| Crystal | System | Functional | Surface-normal KE of I (t = 22.79 fs) [eV] | Surface-normal KE of I (t = 44.79 fs) [eV] | Surface-normal KE of I (t = 73.39 fs) [eV] | Surface-normal KE of I (t = 112.99 fs) [eV] | Surface-normal KE of I (t = 165.79 fs) [eV] |
|---|---|---|---|---|---|---|---|
| H-terminated Si(100)-(2×1) (initially one H per dimer atom) with 5.1 H atoms per nm² replaced by I | recoil ejection of I from the surface, single trajectory, topmost I bonded to 1 surface Si atom and given 4.136 eV of kinetic energy along the outward normal, 1.18 nm² supercell, T = 0 K | r²SCAN molecular dynamics | 3.38 | 2.47 | 1.52 | 0.75 | 0.50 |